Calculations on Mg1 Ru2 Sb1 (space group Fm-3m, No. 225) with PBEsol yield a volume of 15.1 A^3/atom.
Calculations on Mn2 Pd9 Tl1 (space group P4/mmm, No. 123) with r2SCAN yield a shear modulus G of 48 GPa and a modulus of elasticity in tension of 130 GPa.
With r²SCAN+rVV10, harmonic, we obtain for C1 Ge2 Mo2 Th1 (space group P4/mmm, No. 123) a lowest zone-centre optical mode frequency calculated with r2SCAN (negative if imaginary) of 110 cm-1, a highest Γ-point phonon frequency without LO-TO splitting (r2SCAN) of 516 cm-1, a r2SCAN frequency of the softest cell-doubling mode (imaginary shown as negative) of -125 cm-1, a r2SCAN imaginary soft-mode frequency (most negative value, 0 if none) of -125 cm-1 and a maximum phonon wavenumber at the r2SCAN level of 677 cm-1.
With r2SCAN, we obtain for a dilute N solute in Ti2Mo2C3 (space group C2/m) a heat of solution of nitrogen on the carbon sublattice of -2.25 eV, an enthalpy of solution of N substituting for C at the solubility limit of 0.43 eV and a relaxation volume of N on the C site of -1.4 Å³.
With r2SCAN, we obtain for Ga3 Mn1 Ru4 (space group I4/mmm, No. 139) a degree of elongation of the equilibrium particle shape of 1, a Wulff shape flatness of 1.05, a fractional area of the dominant set of symmetry-equivalent faces on the Wulff polyhedron of 49 %, a mean specific surface energy of the Wulff polyhedron of 2.25 J/m², an E_f of a 5 nm nanoparticle of -0.101 eV per atom and a Wulff crystal sphericity of 0.96.
With PBEsol, we obtain for Ba1 Ge2 Mg4 (space group P42/mnm, No. 136) a volume of 23.7 A^3/atom.
With HSE06, we obtain for Hf1 O4 Sn1 (space group Cmmm, No. 65) a Nv*K* (electrons, HSE06) of 1, a smallest principal electron effective mass (HSE06) of 0.34 mₑ, a HSE06 electron effective mass along the heaviest direction of 0.44 mₑ, a minimum same-k energy spacing from the lowest conduction band to the next near the conduction band minimum in HSE06 of 2.06 eV, an assured electron complexity factor (HSE06) of 1 and an assured electron density-of-states effective mass (HSE06) of 0.36 mₑ.
Calculations on Hf1 Ni6 Si4 (space group R-3m, No. 166) with r2SCAN yield an E_f of -0.55 eV per atom.
With r²SCAN+rVV10, we obtain for Cu1 Pt2 Sn4 (space group R-3m, No. 166) a density of 10.48 g/cc, a decomposition energy ΔEd (compound minus competing phases) of 220 meV/atom, a cohesive energy of 4.49 eV per atom and a DOS at EF of 0.44 per eV per atom.
Calculations on O10 Sn2 Ti3 (space group Cmm2, No. 35) with r2SCAN yield a magnetic moment of 0.00 Bohr magnetons per atom.
Calculations on a (210) slab of Co1 Ni1 Si1 (space group Pnma, No. 62) with r2SCAN yield an adsorption energy E_ads of F at the r2SCAN level of -1.059 eV.
With r²SCAN+rVV10, we obtain for S1 Sb2 Se2 (space group Pnma, No. 62) a shear modulus G of 14 GPa and a modulus of elasticity in tension of 34 GPa.
Calculations on Ba1 P3 (space group C2/m, No. 12) with r2SCAN yield a r2SCAN electronic dielectric constant of 8.71.
With r²SCAN+U, we obtain for a (10-14) slab of B2 Ge1 Ni1 O6 (space group R-3, No. 148) an electron affinity (semilocal DFT) of 3.89 eV and an ionization potential (semilocal DFT) of 8.31 eV.
With r2SCAN, we obtain for a (01-13) slab of Cu1 Hf6 N4 (space group P-3m1, No. 164) a WF of 3.24 eV.
With r2SCAN, we obtain for Ba2GeAs2 (space group P21/c) a volume of 31.9 A^3/atom.